First-principles data

When CaAu2GaAl(100) surface [I-4m2] (4.1 Å thick film) is calculated with DFT-r2SCAN, the nearest-neighbor distance averaged over all atoms is 2.628 Å, the z_max − z_min of the slab's atomic positions is 2.354 Å and the minimum distance between any two atoms is 2.509 Å. When K2NaInBr4 [P2/m] is calculated with DFT-HSE06, the theoretical largest E_g near the Fermi energy is 3.708 eV and the theoretical E_LUMO − E_HOMO is 3.708 eV. We ran DFT-PBEsol on Pt6Zn8Al(10-11) surface [R-3] (11.7 Å thick film) and found that its E_surf is 1.4 J m-2. When D019 MoCo3(0001) surface (4.0 Å thick film) is calculated with WC, the DOS within ~0.2 eV of E_F is 1.266 states/eV per atom, the spin polarisation near the Fermi level is -51.39 % and the largest single-site spin moment (m_max) is 0.808 μB.